Within RPBE, interstitial N at the Σ3 (111)[1-10] symmetric tilt grain boundary in fluorite NiSi2 (area per solute atom of 0.88 nm²) (remark: not checked against measurements) is found to have a segregation energy from an interstitial site in bulk NiSi2 (negative if bound) (most stable site) of -0.79 eV.